| Formula | Symmetry | Case | Method | Remark | Result |
|---|---|---|---|---|---|
| monoclinic Ga2O3 | - | Ga_i center, μ_tot(q = +2) = 1 μB, μ_tot(q = +1) = 0 μB | HISS | one charge is never the lowest (negative U); the host also self-traps holes; such barriers missed their lab check, and real ones can be far lower | classical h⁺ capture barrier (CCD curve crossing, q_initial = +1) 1.82 eV; nonradiative hole capture barrier in the Marcus approximation, charge state +1 before capture 1.49 eV |
| baddeleyite-type HfO2 | - | Rh_Hf center, μ_tot(q = +2) = 3 μB, μ_tot(q = +1) = 2 μB | HISS | the same atoms are lower as another defect; the spin is unsure; a lower electronic state was found; the host also self-traps holes; such barriers missed their lab check, and real ones can be far lower | classical h⁺ capture barrier (CCD curve crossing, q_initial = +1) 0.04 eV; nonradiative hole capture barrier in the Marcus approximation, charge state +1 before capture 0.04 eV |
| c-Si | - | V_Si–S_Si center, μ_tot(q = 0) = 0 μB, μ_tot(q = -1) = 1 μB | HSE06 hybrid DFT | the spin is unsure; the carrier changes its orbital on the way; such barriers missed their lab check, and real ones can be far lower | classical activation energy for electron capture at charge 0, from the CC diagram 0.02 eV; Marcus-theory energy barrier to electron capture, initial charge 0 0.01 eV |
| wurtzite GaN | P63mc, no. 186 | V_Ga–Mn_Ga center, μ_tot(q = 0) = 5 μB, μ_tot(q = -1) = 4 μB | r2SCAN meta-GGA | the spin is unsure; a lower electronic state was found; from an extrapolated curve; such barriers missed their lab check, and real ones can be far lower | classical activation energy for electron capture at charge 0, from the CC diagram 0.86 eV |
| diamond-cubic Ge | Fd-3m | Pt on Ge's site, net spin 1 μB at charge -1 and 0 μB at charge -2 | HSE06 hybrid DFT | the spin is unsure; the carrier changes its orbital on the way; such barriers missed their lab check, and real ones can be far lower | classical activation energy for electron capture at charge -1, from the CC diagram 0.00 eV; Marcus-theory energy barrier to electron capture, initial charge -1 0.00 eV; nonradiative hole capture barrier in the Marcus approximation, charge state -2 before capture 0.68 eV |
| quartz (SiO2) | P3221, no. 154 | V_O–P_Si center, overall spin moment 0 μB when the defect charge is +3, 1 μB when it is +2, metastable arrangement when it is +3 | HSE06 hybrid DFT | the pair isn't bound at some charges; an unsure charge correction; the carrier changes its orbital on the way; from an extrapolated curve; such barriers missed their lab check, and real ones can be far lower | classical activation energy for electron capture at charge +3, from the CC diagram 0.95 eV; Marcus-theory energy barrier to electron capture, initial charge +3 1.86 eV; nonradiative hole capture barrier in the Marcus approximation, charge state +2 before capture 0.54 eV |
| monoclinic ZrO2 | P21/c | Cr on Zr's site, net spin 2 μB at charge 0 and 3 μB at charge -1 | r2SCAN meta-GGA | such barriers missed their lab check, and real ones can be far lower | classical activation energy for electron capture at charge 0, from the CC diagram 0.74 eV; Marcus-theory energy barrier to electron capture, initial charge 0 0.91 eV |
| ordered Hf0.5Zr0.5O2 | Pc, no. 7 | Y_Hf center, μ_tot(q = 0) = 1 μB, μ_tot(q = -1) = 0 μB | r2SCAN meta-GGA | the same atoms are lower as another defect; the host also self-traps holes; from an extrapolated curve; such barriers missed their lab check, and real ones can be far lower | classical h⁺ capture barrier (CCD curve crossing, q_initial = -1) 0.18 eV; nonradiative hole capture barrier in the Marcus approximation, charge state -1 before capture 0.20 eV |
| InGaZnO4 | P2/m, no. 10 | V_O–Sn_Ga center, cation-ordered structure, O site coordinated by 1 Ga + 3 In, average distance 2.15 Å, total magnetic moment 0 μB for q = +3 and 1 μB for q = +2, metastable configuration for q = +2 | r2SCAN meta-GGA | one charge is never the lowest (negative U); the pair isn't bound at some charges; one vibration describes it poorly; such barriers missed their lab check, and real ones can be far lower | classical h⁺ capture barrier (CCD curve crossing, q_initial = +2) 0.15 eV |
| alpha-Al2O3 | R-3c, no. 167 | V_Al center, overall spin moment 2 μB when the defect charge is +1, 3 μB when it is 0, metastable arrangement when it is 0 | HISS | a lower electronic state was found; the carrier changes its orbital on the way; one vibration describes it poorly; from an extrapolated curve; such barriers missed their lab check, and real ones can be far lower | classical activation energy for electron capture at charge +1, from the CC diagram 0.41 eV; classical h⁺ capture barrier (CCD curve crossing, q_initial = 0) 1.41 eV |
| 4H-SiC | P63mc, no. 186 | V_Si–V_C center, C_h–Si_k site pair, total magnetization 0 μ_B (q = -2) and 1 μ_B (q = -3) | DD-r2SCAN | such barriers missed their lab check, and real ones can be far lower | classical activation energy for electron capture at charge -2, from the CC diagram 0.01 eV; Marcus-theory energy barrier to electron capture, initial charge -2 0.01 eV |
| zincblende Si0.5Ge0.5 | - | Tc_Si center, ordered compound, not a random alloy, M_tot(q = +1) = 2 μB, M_tot(q = 0) = 1 μB | HISS | such barriers missed their lab check, and real ones can be far lower | classical activation energy for electron capture at charge +1, from the CC diagram 2.31 eV; classical h⁺ capture barrier (CCD curve crossing, q_initial = 0) 0.11 eV; nonradiative hole capture barrier in the Marcus approximation, charge state 0 before capture 0.08 eV |
| bixbyite In2O3 | - | Mo_In center, In site type: 6 × O at mean 2.19 Å, spin polarization 1 μB at q = +2 and 2 μB at q = +1, metastable minimum used for q = +2 | r2SCAN meta-GGA | the host also self-traps holes; from an extrapolated curve; such barriers missed their lab check, and real ones can be far lower | classical h⁺ capture barrier (CCD curve crossing, q_initial = +1) 0.21 eV; nonradiative hole capture barrier in the Marcus approximation, charge state +1 before capture 0.24 eV |
| beta-Si3N4 | - | Ag_Si center, μ_tot(q = -1) = 2 μB, μ_tot(q = -2) = 1 μB | HSE06 hybrid DFT | from an extrapolated curve; such barriers missed their lab check, and real ones can be far lower | classical h⁺ capture barrier (CCD curve crossing, q_initial = -2) 0.96 eV |